Calculated properties

## TiFeOsGe [No. 216]
r2SCAN results
bulk modulus: 250 GPa

## Pb2MgF6 [No. 156]
r2SCAN+rVV10 results
net magnetic moment: 0.00 μB/atom

## CsRbPdI6 [F-43m]
HSEsol results
calculated least direct gap: 0.62 eV
density: 5.11 g/cm³
energy above competing phases: 18 meV/atom

## La3SnSe3 [No. 5]
r2SCAN+rVV10 results
density: 6.53 g/cm³
energy above competing phases: 19 meV/atom
cohesive energy: 5.43 eV/atom

## LiSb(BF4)F3 [No. 31]
PBE results
calculated least direct gap: 5.59 eV

## Ba2SrMoO6 [No. 14]
r2SCAN results
density: 5.83 g/cm³
energy above competing phases: -16 meV/atom
cohesive energy: 5.72 eV/atom

## ordered Ba0.5Sr0.5As [No. 19]
PBE results
formation energy: -1.02 eV/atom

## Ba2Rh3In [No. 166]
the learned potential PET-MAD, at its own relaxed structure and not DFT's results
volume in a learned potential, at its own relaxed structure: 22.06 Å³ per atom
formation energy in a learned potential, at its own relaxed structures: -0.343 eV per atom
energy above rivals in a learned potential, at its own relaxed structures: 44 meV per atom

## Cs4KAgAs2 [No. 194]
r2SCAN+rVV10 results
net magnetic moment: 0.00 μB/atom

## MgCrN2 [R-3m]
r2SCAN results
largest atomic moment: 2.00 μB
magnetisation: 0.63 T
size of the spin polarisation at Fermi level: 100 %
lead of parallel spins over the best other order: 37 meV per magnetic atom

## CsTaF6 [No. 148]
HSE06 results
calculated least direct gap: 8.70 eV

## Ti2N2BrF [No. 11]
r2SCAN+rVV10 results
density: 3.95 g/cm³
cohesive energy: 5.71 eV/atom

## trirutile-type LiMgFeF6 [No. 102]
PBE+U results
volume: 11.4 Å³/atom

## Ba2Mn2GeAs3 [Pm]
r2SCAN results
volume: 25.4 Å³/atom

## Ra(N3)2 [No. 97]
r2SCAN results
density: 4.00 g/cm³
energy above competing phases: 46 meV/atom
cohesive energy: 4.49 eV/atom

## chalcopyrite CuInSe2 [No. 122]
HSE06 results
calculated least direct gap: 0.78 eV
measured: band gap 1.0 eV (chalcopyrite, 298 K)